## Re on Mo's site in free-standing monolayer 2H-MoS2
HSE06 results
remark: depends on the cell's size; such values missed their lab check
trap level E_t − E_v (0/+): 1.55 eV
trap depth E_c − E_t (0/+): 0.67 eV
defect level ε(+1/0) with respect to the vacuum level: -4.82 eV

## MoO2Cl on Mo(111)
RPBE//rev-vdW-DF2 results
remark: the same calculation in rev-vdW-DF2 missed its lab check on binding energies
free energy of adsorption with harmonic vibrational contributions at 200 °C and 10 Pa: -3.81 eV
free energy of adsorption with harmonic vibrational contributions at 300 °C and 10 Pa: -3.50 eV
free energy of adsorption with harmonic vibrational contributions at 400 °C and 10 Pa: -3.19 eV

## WSi2 (I4/mmm), off-center H on W's site
r²SCAN results
remark: not checked against measurements
ΔE_f relative to the most stable H site (W-rich limit set by E_f = 0 for a native defect): 6.21 eV
ΔE_f relative to the most stable H site (Si-rich limit set by E_f = 0 for a native defect): 0.00 eV
formation energy relative to the most stable H site, at the midpoint of the chemical potential range: 2.08 eV

## InSb (110) surface (F-43m, cubic), slab thickness 18.5 Å, 1×1 surface unit cell, geometry optimized, interplanar distance at the cut 2.32 Å, mixed In/Sb termination on both faces, uppermost Sb atom
r²SCAN results
outward displacement from the ideal bulk position: 0.28 angstrom
in-plane displacement from the bulk position: 0.21 angstrom
q_Bader: -0.42 e
minimum Sb-In distance: 2.818 angstrom

## reaction Rh(CO)(PF3)(g) → Rh(PF3)(g) + CO(g)
PBE0-D3(BJ)//ωB97X-D3(BJ) results
remark: not checked against measurements
bond dissociation energy D_0: 1.64 eV

## amorphous Al2O3 with 7.2×10¹⁴ OH/cm², reaction [C6H6N]* + Mo(PhEt)2 → [C6H6N]Mo(PhEt)* + PhEt (Mo(PhEt)2 = bis(ethylbenzene)molybdenum) at a full inhibitor layer of aniline (bound by aniline + OH* → C6H6N* + H2O; 4.5 per nm²), less one molecule per cell,, 10 Pa gas pressure, 1.11 nm² cell
transition-state theory on r2SCAN+rVV10 results
remark: not checked against measurements; from a constrained structure, not a true saddle; one patch of a glass that a learned potential made; the constraint may raise the top; the slab has a lower form; with estimated vibrations
log10 of net reaction events per site per second at 150 °C, disregarding competing reactions: -38.9
log10 of net reaction events per site per second at 250 °C, disregarding competing reactions: -31.9
log10 of net reaction events per site per second at 350 °C, disregarding competing reactions: -27.2

## the aqueous cleavage of the B-O bond of B(OH)2-OSi(OH)3 (a cluster model of borosilicate glass) by H2F3⁻, 3 further explicit waters, etchant at 1 mol/L, associative path
ωB97M-V/SMD//B3LYP-D4 results
remark: this method missed its lab check; in ωB97M-V/SMD it lies below a neighboring minimum, so is no barrier from that side
G(TS2) − G(separated reactants) for H transfer at 25 °C: 18.8 kJ/mol

## [Fe(C4H4O6)(H2O)3](aq), octahedral, quintet, ligand bound by 1 alcohol OH and 2 carboxyl O, protonated at alcohol O and coordinated alcohol O; ligand, in any protonation state: L-tartrate
B3LYP-D4/C-PCM with 12 explicit outer waters results
average Fe–O(carboxyl) bond length: 2.154 angstrom
mean bond length from Fe to the ligand's alcohol OH: 2.186 Å
mean iron–oxygen distance for inner-sphere water ligands: 2.128 angstrom
hydrogen-bond number N_HB (donor: solute, acceptor: outer waters): 7
number of HOH···solute hydrogen bonds from the outer waters: 5

## unsupported 6-cation-layer slab model of the (0001) surface of α-Ga2O3 (corundum, R-3c), pristine surface, indexed using lattice parameters 5.0, 5.0 and 13.4 Å
one-shot HSE06 on r2SCAN+rVV10 orbitals and geometries results
remark: not checked against measurements; the k-mesh can miss a band edge
average ionization potential of the two surfaces: 7.93 eV
mean electron affinity of the two faces: 3.29 eV
calculated electronic band gap (counting any surface states): 4.63 eV

## melt-quenched amorphous InGaZnO4 (quench rate 3 K/ps), O atom (bonded to 2 Ga and 1 Zn; 2.49 Å from the defect) at interstitial H (charge -1; as a hydroxyl; nearest metals Ga at 2.4 Å, Zn at 2.5 Å, Zn at 2.9 Å, Zn at 2.9 Å and Ga at 3.1 Å)
r²SCAN results
remark: not checked against measurements; a learned potential made the glass; metals trap two of the electrons, and in HSE06 such forms are almost never as stable as charge +1; without the cell's charged background, about 0.2 eV higher per unit of positive charge; with the core hole its sign may differ
initial-state ΔBE(O 1s) vs. the O mean in the defect-free film: -0.01 eV
defect-induced initial-state shift in the O 1s binding energy of the same atom: -0.14 eV

## amorphous SiO2 with 4.1 Si-CH3 per nm², reaction MoOCl4 → MoOCl3* + Cl* (opening one of the surface's Si-O bonds), 1.45 nm² cell, gas at 10 Pa
transition-state theory on r2SCAN+rVV10 results
remark: this method missed its lab check on sticking probabilities; a higher saddle may lie on the way; may include the release of crowding strain; one patch of a glass that a learned potential made; the product can fall back, so it assumes a further step that takes 1 s; the slab may have a lower form; with estimated vibrations
log10 of net reaction events per site per second at 150 °C, disregarding competing reactions: -18.6
log10 of net reaction events per site per second at 250 °C, disregarding competing reactions: -17.6
log10 of net reaction events per site per second at 350 °C, disregarding competing reactions: -16.9
log10 of net reaction events per site per second at 450 °C, disregarding competing reactions: -16.4

## aqueous-phase reaction of HF2⁻ with SiH2(OH)-Si(SiH3)3 (Si cluster model) that breaks the Si-Si bond, plus 3 explicit H2O, etchant conc. 1 M, proceeding associatively
r2SCAN-D4/SMD//B3LYP-D4 results
remark: this method missed its lab check
ΔG of the product complex vs. separated reactants (25 °C): -85.8 kJ/mol

## individual Cu atom on the (211) surface of W
transition-state theory on RPBE with PBEsol's prefactor results
remark: the same calculation in r2SCAN+rVV10 missed its lab check on barriers
k_hop per path along the easiest direction (T = 25 °C): 2.2e+07 s⁻¹
k_hop per path along the easiest direction (T = 100 °C): 2.2e+08 s⁻¹
k_hop per path along the easiest direction (T = 250 °C): 3.1e+09 s⁻¹
k_hop per path along the easiest direction (T = 400 °C): 1.4e+10 s⁻¹

## Ru(0001) slab with an ordered (2×2) overlayer of O adatoms in threefold hcp positions (¼ monolayer), F atom (bonded to Hf; one of 2 alike) of intact adsorbed HfF4, adsorbed at an areal density of 0.99/nm²
r2SCAN on r2SCAN+rVV10 geometries results
Bader atomic charge q(F) in the electronic ground state: -0.69 e
Bader charge of F with the core hole (hole charge included): 0.03 e
core-hole-induced increase in the adsorbate's Bader electron count (overestimates CT): 0.37
full span of initial-state F 1s XPS shifts within the set of like atoms (highest − lowest): 0.20 eV

## (Li, Zr)-codoped w-GaN with Li on 2.08% and Zr on 4.17% of cation sites, no applied stress, one SQS realization with cell contents Ga45Zr2LiN48, uniformly poled (one domain)
HSE06 results
remark: not checked against measurements
elastic stiffness C11: 343 GPa
elastic stiffness C12: 131 GPa
elastic stiffness C13: 101 GPa
elastic stiffness C33: 359 GPa
elastic stiffness C44: 94 GPa

## aqueous cleavage of the Zn-O bond of Zn(OH)(H2O)2-OZn(OH)(H2O)2 (a cluster model of an oxide of In, Ga, Zn or Sn, such as IGZO or ITO) by oxalic acid, with 3 extra explicit water molecules and 1 M etchant, route where the new group first attaches to the metal
LC-ωPBE-D3(BJ)/SMD//B3LYP-D4 results
remark: this method missed its lab check; the metal has fewer neighbors than in many solids, so may react far more easily than its film; the metal may hold too few waters; ωB97M-V's barriers on metals are below measured ones; forms with a further bridge, which can be much lower, were left out
ΔG‡ at 25 °C (maximum rise in G from the reactants or any prior minimum): 22.2 kJ/mol
lg(k/s⁻¹) per bond from Eyring theory at 25 °C and c(etchant) = 1 mol/L: 8.9